With SevenNet-l3i5 (machine-learned potential), we obtain for tetragonal BaCuIrAs2 [I-4m2, no. 119] a bulk modulus of 66 GPa. With PET-OMat-S (machine-learned potential), we obtain for rhombohedral Au3CuI4 [R-3m, no. 166] a lowest optical phonon at the zone centre (negative if imaginary) of -41.67 cm⁻¹. With r2SCAN+rVV10, we obtain for tetragonal Hg3S2Te [I4/mmm, no. 139] a density of states within about 0.2 eV of the Fermi level of 0.372 states/eV per atom. With r2SCAN+D3(BJ), we obtain for trigonal SnSSe [P3m1, no. 156] (P3m1 chemical order, 10% hetero-pairs) a density of 5.171 g/cm³, a mean distance to the nearest neighbour of 2.638 Å, a lattice constant a of 3.743 Å and a lattice constant c of 30.41 Å.